Simulation summary

scalar-relativistic r2SCAN predicts that a two-atom system of uncharged Mg and Rb in free space (energetically lowest electronic state obtained) has a highest occupied orbital energy (1.1 Å apart) of -2.58 eV, a highest occupied orbital energy (1.2 Å apart) of -2.42 eV, a highest occupied orbital energy (1.3 Å apart) of -2.35 eV, a highest occupied orbital energy (1.4 Å apart) of -2.33 eV, a highest occupied orbital energy (1.5 Å apart) of -2.35 eV and a highest occupied orbital energy (1.6 Å apart) of -2.37 eV. scalar-relativistic r2SCAN gives an isolated pair of neutral Ne and In atoms (lowest electronic state found) a highest occupied orbital energy (1.1 Å apart) of -3.33 eV, a highest occupied orbital energy (1.2 Å apart) of -3.07 eV, a highest occupied orbital energy (1.3 Å apart) of -2.95 eV, a highest occupied orbital energy (1.4 Å apart) of -2.88 eV, a highest occupied orbital energy (1.5 Å apart) of -2.85 eV and a highest occupied orbital energy (1.6 Å apart) of -2.84 eV. scalar-relativistic r2SCAN predicts that a two-atom system of uncharged H and Mo in free space (energetically lowest electronic state obtained) has a highest occupied orbital energy (0.25 Å apart) of -4.00 eV, a highest occupied orbital energy (0.3 Å apart) of -4.27 eV, a highest occupied orbital energy (0.35 Å apart) of -4.70 eV, a highest occupied orbital energy (0.4 Å apart) of -4.69 eV, a highest occupied orbital energy (0.45 Å apart) of -4.55 eV and a highest occupied orbital energy (0.5 Å apart) of -4.42 eV. scalar-relativistic r2SCAN predicts that a two-atom system of uncharged Ne and Co in free space (energetically lowest electronic state obtained) has a highest occupied orbital energy (1.6 Å apart) of -4.21 eV, a highest occupied orbital energy (1.8 Å apart) of -4.31 eV, a highest occupied orbital energy (2 Å apart) of -4.20 eV, a highest occupied orbital energy (2.2 Å apart) of -4.15 eV, a highest occupied orbital energy (2.4 Å apart) of -4.14 eV and a highest occupied orbital energy (2.6 Å apart) of -4.15 eV.